DFT results

crystal  symmetry  case  theory  remark  result
monoclinic IGZO  P2/m  vacancy-vacancy pair (V_O–V_O), Ga and Zn ordered in rows, charge +2, on the O site with 1 Zn at 1.98 Å and 3 In at 2.15 to 2.17 Å, atom: Zn with 4 O at 1.89 to 2.09 Å, 2.2 Å from the defect  PBEsol ΔSCF on r²SCAN geometries  such values missed their lab check, which had only other elements  Zn 2p core-level shift relative to the perfect crystal 0.86 eV
pre-reactive complex for the oxidative addition reaction PtCl2(CO) + CH4 → PtH(CH3)Cl2(CO) in the gas phase  -  2S+1 = 1  PW6B95-D3(BJ)//ωB97X-D3(BJ)  not checked against measurements  H − H(separated reactants) at 298 K -45.0 kJ/mol